Calculated properties

monoclinic HfO2, Cu(i)-N(O) associate, charge -1, spin 1/2, on the O site with 4 Hf at a mean 2.20 Å, about C1 symmetry, nucleus: Cu with 3 O at 1.97 to 2.24 Å, 1 N at 2.11 Å and 6 Hf at 2.63 to 2.82 Å, part of the defect and with the most spin by PBEsol on HSE06 geometries (remark: transition-metal guests' couplings missed their lab check; this charge is never the stable one) => isotropic ⁶³Cu hyperfine coupling a 1604 MHz, axial ⁶³Cu hyperfine coupling b (A∥ = a + 2b) 41.4 MHz